Calculated properties

According to HSE03, Mg3ZnCd2Cl6 (space group C2/m) (remark: doubtful: it includes the strain energy of another functional's geometry) has a ΔE_mix vs. R-3m MgCdCl2 and R-3m MgZnCl2 of -0.957 meV atom⁻¹.